Computed values

We ran HSE06 hybrid DFT on Li3MgZn2N3 (space group Imm2) and found that its calculated min. direct gap is 2.45 eV, its calculated density is 4.12 g/cc and its signed distance to the hull of all other phases (positive above) is -1 meV/atom.
When SrZn2Sn2 (space group I4/mmm) is calculated with DFT (PBEsol), the calculated density is 6.41 g/cc and the electronic DOS g(EF) is 0.23 per eV per atom.
We ran r2SCAN+rVV10, from the Fermi surface on Lu2SbO2 (space group I4/mmm) and found that its average plasma frequency ωp is 5.05 eV.
When Y2Ag2Au (space group I4/mmm) is calculated with r2SCAN meta-GGA, the magnetic moment is 0.00 Bohr magnetons per atom.
We ran r2SCAN meta-GGA on trigonal CaMn2Sb2 (space group P-3m1, trigonal) and found that its average volume per atom is 26.4 Å³ per atom.
We ran r2SCAN+rVV10 on RaPdO2 (space group Cmcm) and found that its magnetic moment is 0.00 Bohr magnetons per atom.
When orthorhombic CaRhP (space group Pnma, orthorhombic) is calculated with r2SCAN meta-GGA, the average volume per atom is 17.5 Å³ per atom.
We ran r2SCAN+rVV10 on rhombohedral NaICl6 (space group R-3, rhombohedral) and found that its magnetic moment is 0.00 Bohr magnetons per atom.
When trigonal Tl2Ac2CdSe5 (space group P3m1, trigonal) is calculated with r2SCAN meta-GGA, the calculated band gap is 1.49 eV.
When orthorhombic IrSbSe (space group Pmn21, orthorhombic) is calculated with r2SCAN+rVV10, the average volume per atom is 20.7 Å³ per atom.
We ran r2SCAN meta-GGA on NaAgSnO3 (space group C2/m) and found that its bulk elastic modulus is 99 GPa.
We ran r2SCAN+D4 on tetragonal LiI3 (space group P42/m, tetragonal) and found that its smallest energy separation to the next band among states near the valence band maximum is 0.37 eV, its mh* along the lightest direction is 0.93 mₑ, its highest hole effective mass in any crystal direction is 2.20 mₑ, its energy separation to the next band at the valence band maximum is 0.76 eV and its limited electron density-of-states effective mass is 2.68 mₑ.